Computed values

1. titanium aluminum nitride TiAlN2 (space group I-42d), Ga at the Al position (GaAl), 1/8 substitution: optB88-vdW density of states N(E) averaged over approximately E_F ± 0.4 eV 0.569 states/eV per atom
2. Ca-Pt-Pd compound Ca2PtPd (space group Fm-3m): r²SCAN density of states N(E) averaged over approximately E_F ± 0.4 eV 0.245 states/eV per atom
3. Ba-Au-In-Al compound Ba2AuIn3Al4 (space group P-4m2), neutral Ba monovacancy (VBa), 30 atoms per supercell: PBEsol density of states N(E) averaged over approximately E_F ± 0.4 eV 0.404 states/eV per atom
4. Mg3Y3Ir2Al (space group P31m), Ag substituting for Ir, 1 in 6: r2SCAN+rVV10 density of states N(E) averaged over approximately E_F ± 0.4 eV 0.599 states/eV per atom